First-principles data

Crystal  Symmetry  Case  Theory  Result
RePt2  P-3m1  -  r²SCAN  bulk modulus 308 GPa
Ag2MgO4  I4_1/amd  -  r²SCAN  formation energy from the elements -0.80 eV atom⁻¹
Li3Mg5Ti14Si2O32  P1  -  Slack's formula on r2SCAN+U's elastic constants  κ_L (Slack, 300 K) 3.1 W/m·K
Mg5Ta4O15  P1  -  HSE06  calculated lowest direct bandgap 5.39 eV
LiAlGeSiN4  Pc  -  r²SCAN  mass density 3.88 g/cm3; decomposition energy (negative if stable) 13 meV atom⁻¹; cohesive energy (E_coh) 5.17 eV atom⁻¹
Li2BaPt3  P6/mmm  -  r²SCAN  bulk modulus 93 GPa
rubidium tellurate (Rb2TeO4)  C2/m  -  HSE06  calculated bandgap 4.66 eV
barium zinc oxysulfide (BaZnOS)  Cmcm  (010) slab  r²SCAN  specific surface energy 0.51 J/m²
BaTa9Nb4Bi2  P4/nmm  no spin  r²SCAN  mass density 11.67 g/cm3; cohesive energy (E_coh) 6.56 eV atom⁻¹; total density of states (TDOS) at E_F 1.044 per eV per atom
trirutile zinc tantalate  -  -  r²SCAN  energy gain upon hole self-trapping 0.40 eV; position of the hole polaron level relative to the valence band edge 1.66 eV
Ni3Pb2Si  P6_3/mmc  -  r²SCAN  V/N 17.6 Å^3/atom
La2ScTiGe2  Immm  -  r²SCAN  net magnetic moment μ 0.53 μ_B/atom